* KTaO3 (perovskite), (001) film at +1% biaxial strain, space group Amm2, pseudocubic axes a ≤ b, single domain at 0 K and fixed strain: r2SCAN+rVV10 with PBEsol's Born charges and ε∞ (remark: this method missed its lab check; the cell is polar, so this may be a frozen ferroelectric's response; the soft mode is very sensitive to the pseudopotentials) minimum principal static relative permittivity 87.5, second-largest eigenvalue of the total (electronic + ionic) dielectric tensor 100, static relative permittivity ε_r (maximum principal value) 143
* clean, unfunctionalized surface of amorphous Al2O3, reaction HfCl4 → HfCl3* + Cl* at a full inhibitor layer of (dimethylamino)trimethylsilane (bound by SiMe3(NMe2) → SiC4H12N* + CH3*; 0.9 per nm²), 1.11 nm² cell: optB88-vdW//r2SCAN+rVV10 (remark: not checked against measurements; an unconfirmed saddle; one patch of a glass that a learned potential made) saddle-point energy relative to the isolated reactants -1.69 eV, reaction barrier from the adsorbed state 0.67 eV, increase in TS energy caused by the inhibitor, relative to the uninhibited surface, each at its best site 0.73 eV
* the gas-phase reaction WCl5 + cyclo[OSiH2OSiH2OSiH2] → W(OSiH2OSiH2OSiH2Cl)Cl4, second reactant: a molecular model of a siloxane ring of three Si; surface modeled: silica: ωB97X-D3(BJ) distance between the W and Cl atoms of the reacting bond in the first reactant 2.30 Å, Mayer bond order in reactant 1 of the W–Cl bond involved in the reaction 1.10, q_Hirshfeld(W) in the first reactant 0.51 e, internuclear distance of the reacting Si–O bond in the second reactant 1.64 Å, Mayer bond order of the reacting Si-O bond in the second reactant 1.11, Hirshfeld atomic charge of Si at the reaction center in reactant 2 0.51 e
* F-terminated amorphous SiO2 (4.1 F nm⁻²), surface Si atom (bonded to 4 O; 2.1 Å below the surface's top heavy atom; one of 2 alike): r2SCAN+rVV10 (remark: one small patch, and a learned potential made the glass; the surface is metastable, as it has a lower form) Si-O bond length (min) 1.61 Å, longest Si-O bond distance 1.63 Å
* reaction Ta(NH3)* → Ta* + NH3* on N-terminated ε-TaN(10-11): RPBE//rev-vdW-DF2 activation barrier relative to the adsorbed reactant 1.24 eV
* O-transfer step from adsorbed OBO to the Ru(0001) surface, OBO* → BO* + O*: optB88-vdW//rev-vdW-DF2 (remark: the same calculation in rev-vdW-DF2 missed its lab check) activation barrier relative to the adsorbed reactant 1.11 eV
* amorphous gallium-zinc oxide (1:2 Ga:Zn), Ga atom (with a share of the trapped electrons; neighbours O at 1.88, 1.89 and 1.96 Å; nearest metal Zn at 2.46 Å; 2.29 Å from the defect) at interstitial H (charge -1; as a hydroxyl; nearest metals Ga at 2.3 Å, Zn at 2.3 Å, Zn at 2.4 Å, Zn at 2.6 Å and Zn at 2.7 Å): DFT (r2SCAN) (remark: a learned potential made the glass; metals trap two of the electrons, and in HSE06 such forms are almost never as stable as charge +1; includes a lasting rearrangement of the glass) change in atomic-sphere s occupancy Δn_s (same atom, with the defect minus without) 0.12
* TiN(100) (clean surface), reaction PhSH → SPh* + H* (by S-H scission, with the H going to the surface's N; PhSH = benzenethiol), 1.16 nm² cell: optB88-vdW//r2SCAN+rVV10 (remark: not checked against measurements) ΔE_rxn (separated reactants → adsorbed products) -1.37 eV
* SbO2⁻ formation by electron attachment to gas-phase SbO2Br with loss of a neutral bromine atom: PBE0-D3(BJ)//ωB97X-D3(BJ) (remark: not checked against measurements) 0 K thermochemical limit for the reaction -1.34 eV
* a-In–Ga–Zn–O with cation ratio In:Ga:Zn = 2:2:1, O atom (bonded to 3 In and 1 Zn; 3.62 Å from the defect) at interstitial H (charge +1; as a hydroxyl; nearest metals Ga at 2.5 Å, In at 2.7 Å, Ga at 2.8 Å, Zn at 2.8 Å and In at 2.9 Å): LAK on r2SCAN geometries (remark: such values missed their lab check; a learned potential made the glass) nuclear quadrupole coupling constant C_Q of ¹⁷O -2.49 MHz
* HfCp2Cl2 adsorbed on β-Si3N4(0001) with 6.0 F and 6.0 NH per nm², coverage 0.67 per nm², intact: ωB97M-V//r2SCAN+rVV10 (remark: not checked against measurements) adsorption energy E_ads (negative = exothermic) -0.80 eV
* Ir(111) with one fcc-bound O atom per four top-layer Ir atoms (2×2 periodicity), C atom (bonded to H, 2 C and Pt, and to Ir of the surface) of intact adsorbed Pt(MeCp)Me3, coverage 0.98 per nm²: r2SCAN ΔSCF on r2SCAN+rVV10 geometries (remark: not checked against measurements) core-level C 1s binding-energy shift (relative to C bonded to H, 2 C and Pt in gaseous Pt(MeCp)Me3, 1.41, 1.43 and 2.33 Å from its heavy neighbours, after adding the adsorbate-free surface's work function) -0.17 eV, initial-state part of the C 1s shift (relative to C bonded to H, 2 C and Pt in gaseous Pt(MeCp)Me3, 1.41, 1.43 and 2.33 Å from its heavy neighbours, after adding the adsorbate-free surface's work function) 1.82 eV, final-state (screening) part of the C 1s shift (relative to C bonded to H, 2 C and Pt in gaseous Pt(MeCp)Me3, 1.41, 1.43 and 2.33 Å from its heavy neighbours, after adding the adsorbate-free surface's work function) -1.99 eV
* CHCOH/Co(0001): detailed balance with unit sticking on RPBE//rev-vdW-DF2 (remark: the same calculation in rev-vdW-DF2 missed its lab check on binding energies) log10 of the desorption rate constant in s⁻¹ at 200 °C -6.5, log10 of the desorption rate constant in s⁻¹ at 300 °C -2.3, log10 of the desorption rate constant in s⁻¹ at 400 °C 0.7
* O3 adsorbed on the hydroxylated (110) surface of rutile SnO2 carrying 4.7 terminal and 4.7 bridging OH per nm², coverage 0.78 per nm², intact: HSE06-D3//r2SCAN+rVV10 (remark: not checked against measurements; depends on the slab's thickness) adsorption energy E_ads (negative = exothermic) -0.20 eV
* gaseous ZrF4(NMe3): PBE0-D3(BJ) electric dipole moment 5.32 D, HOMO eigenvalue -8.51 eV, calculated frontier orbital energy gap 7.97 eV, zero point energy 345.8 kJ mol⁻¹, S° at T = 298 K 449 J/(mol K), strongest infrared absorption peak, harmonic wavenumber 642 1/cm
* Mo(110), with half a layer of O in threefold hollows (2×1), reaction Hf(NMe2)4 → Hf(NMe2)3* + NMe2* (Hf(NMe2)4 = tetrakis(dimethylamido)hafnium), 1.12 nm² cell: optB88-vdW//r2SCAN+rVV10 (remark: r2SCAN+rVV10 missed its lab check on barriers; from a constrained structure, not a true saddle; the adsorbed molecule has a nearly broken bond) reaction barrier from the adsorbed state 3.11 eV